Simulation summary

According to HSE, Na2PbCoO4 (space group No. 82) has a computed bandgap of 0.89 eV. According to HSE, InGaAl2Br8 (space group No. 164) has a computed bandgap of 3.61 eV. According to HSE, FeNi (space group No. 129) has a computed bandgap of 0.00 eV. According to HSE, VP3O9 (space group No. 19) has a computed bandgap of 3.48 eV. At the HSE level, KTlMoCl6 (space group No. 163) shows a computed bandgap of 1.46 eV. At the r2SCAN+rVV10 level, RbNaNpBr6 (space group No. 163) shows a computed bandgap of 1.68 eV. At the HSE level, CsCeS2F (space group No. 11) shows a computed bandgap of 2.41 eV. In the lab, HfB2 (P6/mmm) shows a band gap of 0 eV (a metal, no gap). At the r²SCAN level, AlB2-type HfB2 (space group P6/mmm) shows a computed bandgap of 0.00 eV. At the r2SCAN+rVV10 level, BiAuTe2 (space group No. 166) shows a computed bandgap of 1.04 eV. According to r2SCAN+rVV10, C16H18FNO2 (space group No. 5) has a computed bandgap of 4.14 eV. According to HSE, Cs2NdNpO6 (space group No. 225) (remark: 4f levels left out) has a computed bandgap of 3.03 eV. At the r²SCAN level, Ca2MoN3 (space group No. 2) shows a computed bandgap of 1.17 eV.